Calculated properties

At the r2SCAN+rVV10 with HSE06 band edges level, F on Bi's site in BaMgBiF (P4/nmm) (remark: further charges may be stable) shows a PL band width W(300 K) for hole capture by the 0 state of 0.34 eV. At the r²SCAN level, LaIrGe (I4_1md) shows an Ir NQCC (absolute value) of 595 MHz and a maximum iridium nuclear quadrupole resonance (NQR) frequency of 331 MHz. At the r2SCAN+SOC level, mobile holes (h⁺) in Mg2Rh5BeB2 (P4/mbm) (remark: The undoped crystal's own electrons and holes change the coefficient by 10 μV/K or more up to 10²¹ per cm³ at 300 K, up to 10²¹ at 600 K and up to 10²¹ at 900 K, and the second set's often at heavier doping and lower temperature too. Those values hang on the overlap, and on giving electrons and holes the same relaxation time. r2SCAN can close a real gap) shows a Seebeck coefficient at 900 K and a carrier concentration of 1e+18 cm⁻³ of 8 μV K⁻¹, a Seebeck coefficient at 900 K and a carrier concentration of 1e+19 cm⁻³ of 8 μV K⁻¹ and a Seebeck coefficient at 900 K and a carrier concentration of 1e+21 cm⁻³ of 7 μV K⁻¹. According to r2SCAN+rVV10, Ba2Ni2Si (R-3m) has a Si-site Vzz of 4.31 ×10²¹ V/m². At the r2SCAN+U+rVV10 level, Co(CO3)(O2) (P1) shows an electron effective mass m* of 11.00 mₑ. According to r2SCAN+rVV10, Cu2CdSnTe2Se2 (Fmm2) has a root-mean-square displacement of copper atoms along a at 298 K of 0.139 angstrom, a √⟨u_b²⟩ of Cu at 298 K of 0.145 angstrom, a root-mean-square displacement of copper along the c axis at 298 K of 0.148 angstrom, a root-mean-square displacement of cadmium atoms along a at 298 K of 0.138 angstrom, a √⟨u_b²⟩ of Cd at 298 K of 0.138 angstrom and a root-mean-square displacement of cadmium along the c axis at 298 K of 0.138 angstrom. At the r²SCAN level, Os-189 Mossbauer data on CeOs2Si2 (I4/mmm) shows an Os Mössbauer isomer shift with respect to the ¹⁸⁹Ir source of 0.06 mm/s, an eQV_zz(Os) of 11.04 mm/s, an Os-site Vzz of 15.5 ×10²¹ V/m² and an asymmetry parameter η of the Os EFG tensor of 0.00. At the r2SCAN+SOC level, Sc4FeIn3 (P4/mmm) shows an orbital contribution to the Fe magnetic moment with spins oriented along the c axis of 0.047 μB and an orbital moment per Fe atom (M ∥ a) of 0.056 μB. According to r²SCAN, Ca2MgZnN (P4/mmm) has an asymmetry parameter η of the Ca EFG tensor of 0.12. At the r2SCAN+SOC level, YCo6Zn6 (Immm) shows a magnetic anisotropy energy density of 0.61 MJ/m³, a magnetic anisotropy energy (MAE) of 0.11 meV per magnetic atom, a μ₀H_a of 2.7 T, a magnetic hardness parameter √(K/(μ₀M_s²)) of 1.52 and a theoretical (BH)_max of 67 kJ/m³. According to r2SCAN+rVV10 with HSE06 band edges, a film of Fm-3m PbTe (110) on Pm-3m CsCl (110) (remark: this method missed its lab check) has a band offset CBM(PbTe) − CBM(CsCl) of -3.80 eV. According to r²SCAN, Ag3Au2Zn2 (Immm) has an Au-site Vzz of -7.79 ×10²¹ V/m², an asymmetry parameter η of the Au EFG tensor of 0.86, an Au NQCC (absolute value) of 103 MHz and a maximum gold nuclear quadrupole resonance (NQR) frequency of 57.4 MHz.